DFT results

With ωB97M-V/C-PCM//B3LYP-D4, we obtain for the aqueous cleavage of the Si-O bond of Si(OH)2F-OSi(OH)3 (a cluster model of SiO2) by NH3 (3 further explicit waters, etchant at 1 mol/L, an alternative to the lowest path found, associative path) (remark: this method missed its lab check) a ΔG‡ at 25 °C (maximum rise in G from the reactants or any prior minimum) of 109.4 kJ mol⁻¹.